First-principles data

Compound; Symmetry; Method; Result
BeZn3S2Se2; Pm; HISS; bulk modulus K 76 GPa
Ba1 Ga1 Zn3; I4mm; HSE06; calculated energy gap 0.0 eV